Computed values

According to rev-vdW-DF2, substitutional Ta on one Si site 1.4 Å below the Si-terminated NiSi2(111) surface has a height of Ta above the clean surface's top atoms of -1.40 Å, a displacement of Ta from the lattice site of 0.04 Å, a distance from Ta to the nearest Ni of 2.40 Å, a distance from Ta to the nearest Si of 2.64 Å, a Bader charge of Ta of 1.13 e and a largest displacement of a host atom of 0.14 Å.